DFT results

Crystal	Space group	Theory	Atomisation energy per atom [eV/atom]
NaH3Se2O6	P21/c	DFT-r2SCAN	3.59
Cu3Au-type Rh3Hf	-	DFT-r2SCAN	6.47